Calculated properties

Formula & Space group & System & Theory & Remark & Result \\
\hline
gaseous CH2CNH & - & 10 Pa in a N₂ background of 100 Pa & unimolecular rate theory on ωB97M(2)//PBE0-D3(BJ) & the same calculation in ωB97M-V missed its lab check on main-group rates; faster routes may be missing & log10 of an upper bound on the total one-step unimolecular decomposition rate in s⁻¹ (100 °C) -26.0; log10 of an upper bound on the total one-step unimolecular decomposition rate in s⁻¹ (200 °C) -17.6; log10 of an upper bound on the total one-step unimolecular decomposition rate in s⁻¹ (300 °C) -12.2; log10 of an upper bound on the total one-step unimolecular decomposition rate in s⁻¹ (400 °C) -8.5; temperature at which an upper bound on the total one-step unimolecular decomposition rate reaches 0.01 s⁻¹ 710 °C \\
AbA/CaC/AbA/BcB-stacked 4-layer MoS₂ & - & stacking order: bottom → top, anions: uppercase & DFT (LDA) & not checked against measurements & valence band maximum relative to the vacuum above -5.532 eV; conduction band minimum relative to the vacuum above -4.685 eV \\
gas-phase reaction TeClI → TeCl + I & - & - & ωB97M-V//PBE0-D3(BJ) & spin-orbit coupling is treated only roughly & bond dissociation enthalpy at 298 K 140.3 kJ/mol; Gibbs energy of reaction at 298 K and 1 bar 109 kJ/mol; Gibbs energy of reaction at 500 K and 1 bar 87 kJ/mol; Gibbs energy of reaction at 700 K and 1 bar 65 kJ/mol \\
*HCHO → *CH₂ + *O over Mo(111) & - & - & rev-vdW-DF2 & not checked against measurements & reaction energy (each species adsorbed separately) -0.97 eV \\
the gas-phase dissociative ionization e⁻ + PtCl2(CO) → PtCl2 + CO⁺ + 2 e⁻ & - & - & B2GP-PLYP-D3(BJ)//ωB97X-D3(BJ) & not checked against measurements & thermochemical threshold energy at 0 K 15.84 eV \\
wurtzite AlN with Mg on 33.3% of the cation sites and V on 16.7% of the cation sites & - & stress-free, one quasi-random Al24Mg16V8N48 cell & r2SCAN+rVV10 & - & mean Born effective charge of Al (perpendicular to c) 2.74 e; mean Born effective charge of Al (along c) 2.83 e; mean Born effective charge of V (perpendicular to c) 3.39 e; mean Born effective charge of V (along c) 3.64 e; mean Born effective charge of Mg (perpendicular to c) 1.85 e; mean Born effective charge of Mg (along c) 2.14 e \\
SiH₃ on clean W(110) & - & associative (non-dissociative) adsorption at 0.88 nm⁻² & rev-vdW-DF2 & partly dissociated, with a bond stretched by over 18% & shortest bond from adsorbate Si to surface W 2.50 Å \\
amorphous InGaZnO4 (cooled at 3 K/ps) & - & In atom (bonded to 6 O; 3.70 Å from the defect) at an O vacancy holding one H (charge +1; as H on metal; the missing O was bonded to 2 Ga and 1 Zn; nearest metals Ga at 1.8 Å, Ga at 2.0 Å, Zn at 2.7 Å, Zn at 2.9 Å and Zn at 3.2 Å) & LAK on r2SCAN geometries & such values missed their lab check, which had only other elements; a learned potential made the glass & quadrupole coupling C_Q of ¹¹⁵In 187 MHz \\
amorphous In-Ga-Zn-O (In:Ga:Zn = 5:1:3) & - & O atom (bonded to 2 In and 1 Ga; 2.43 Å from the defect) at an O vacancy holding two H (charge 0; as two H on metals; the missing O was bonded to 3 In and 1 Ga; nearest metals Ga at 1.9 Å, In at 2.3 Å, In at 2.3 Å, In at 2.4 Å and In at 3.5 Å) & DFT-r2SCAN & such values missed their lab check; a learned potential made the glass & quadrupole coupling C_Q of ¹⁷O 5.17 MHz; field-gradient asymmetry η 0.46 \\
gaseous InH(NH2)2 & - & name: diamidohydridoindium & ωB97X-D3(BJ) & - & In-H distance (center to ligand) 1.700 Å; In-N distance (center to ligand) 2.009 Å; H-In-N angle 123 degrees; N-In-N angle 113 degrees \\
amorphous SiO2 with 4.1 OH per nm² & - & reaction O-H* + MoO2Cl2 → O-MoO2Cl* + HCl at a full inhibitor layer of ethanol (bound by EtOH + OH* → C2H5O* + H2O; 3.4 per nm²), 1.45 nm² cell, gas at 10 Pa & transition-state theory on r2SCAN+rVV10 & not checked against measurements; one patch of a glass that a learned potential made; the slab has a lower form; with estimated vibrations & log10 of the net rate per site in s⁻¹, ignoring competing reactions (250 °C) -6.6; log10 of the net rate per site in s⁻¹, ignoring competing reactions (400 °C) -5.4; log10 of the net rate per site in s⁻¹, ignoring competing reactions (550 °C) -4.6 \\
polar o-HfO₂ with 6.25% of the cations replaced by Al and 1.56% of the O sites left vacant as compensation & - & coherently strained (111) film, -1% biaxial, disorder represented by one Hf₃₀Al₂O₆₃ quasirandom cell, single ferroelectric domain, 1-axis long, 3-axis parallel to the fluorite-referenced polarization & DFT-PBEsol & not checked against measurements & elastic constant C44 74 GPa; elastic constant C55 65 GPa; elastic constant C66 105 GPa \\
attack of HCl(aq) that breaks the Si–N bond of Si(NH₂)₃-NH₂ (a cluster representing silicon nitride) & - & 3 extra explicit H2O, [preassociated etchant] = 1 M, associative alternative to the lowest-energy path found & DLPNO-CCSD(T)/CBS//B3LYP-D4 plus ωB97M-V/SMD solvation & this method missed its lab check; ωB97M-V's Si-N barriers are far below those from measured etch rates & Gibbs energy barrier at 25 °C (largest rise from the reactants or any minimum reached first) 57.1 kJ/mol \\
amorphous Na2Si2O5 & - & reaction Na-O + H2O → Na-OH + H-O of one molecule with one Na-O bond, at one 2.2 Å bond picked for a low transition state and for a low product, with the attacked Na bonded to 3 O, and the leaving O to 1 Si and 2 Na at angles of 87° and 145° to the bond, with the molecule beside it, before it reacts & r2SCAN+rVV10 & a learned potential made the glass; other bonds change too & distance from the attacked Na to the leaving O 3.44 Å; distance from the attacked Na to the molecule's O 2.30 Å; distance from the molecule's O to the transferred H 1.05 Å; distance from the leaving O to the transferred H 1.47 Å \\
gas-phase reaction Mo(OMe)6 + NH3 → Mo(NH2)(OMe)5 + MeOH & - & - & PBE0-D3(BJ) & - & magnitude of the transition state's imaginary frequency 770 cm-1; N-H distance in the transition state (breaking bond) 1.297 Å; Mo-O distance in the transition state (breaking bond) 2.308 Å; O-H distance in the transition state (forming bond) 1.145 Å; Mo-N distance in the transition state (forming bond) 2.171 Å \\
h-BN & P6₃/mmc & Ta_B & r2SCAN+rVV10 with HSE06 band edges & - & zero phonon line (hole capture at charge 0) 3.07 eV; relaxation energy (hole capture at charge 0) 0.55 eV; mean phonon energy (hole capture at charge 0) 108 meV; lower bound on the Huang Rhys factor (hole capture at charge 0) 5.1; classical barrier to nonradiative capture (hole capture at charge 0) 2.92 eV; emission width at 300 K (hole capture at charge 0) 0.58 eV \\